Simulation summary

monoclinic Bi1 O2 (C2/c, #15)
functional: PET-OMat-S (machine-learned potential)
minimum optical phonon frequency ω_min at the Γ point (imaginary modes negative): 50.40 cm^-1

alpha-Bi₂O₃, +1.6% biaxial strain in the (001) plane, other dimensions held
functional: DFT-PBEsol
remark: without LO-TO splitting
maximum zone-center phonon frequency (no LO-TO splitting): 516 cm^-1